crystal  case  theory  remark  transition-state destabilization relative to the clean surface, both energies referenced to the gas (positive = less stable) [eV]
dissociation of adsorbed HCHO into adsorbed CH2 and O on Ru(0001) at an EtCp precoverage of 1.9 nm⁻²  simulation cell of 1.59 nm² in the surface plane  RPBE//rev-vdW-DF2  the clean surface's cell may differ in width  0.55
the reaction MoOI3* → MoOI2* + I* on Mo(110) precovered with 8.0 O per nm²  1.12 nm² cell  rev-vdW-DF2  this method missed its lab check on clean surfaces' barriers; the barrier may be too high, as the path starts above the reactants' lowest state; the saddle has no imaginary mode on a rigid slab; the layer rearranges into a higher form than its reference, and a lower one may exist  2.64
reaction Rh(cod)(Cp)* → Rh(cyclo[CCHCHCHCH])(cod)* + H* on Rh(111) precovered with 3.8 NH per nm²  1.57 nm² cell, cod: 1,5-cyclooctadiene  RPBE//rev-vdW-DF2  it binds differently on the clean surface  0.26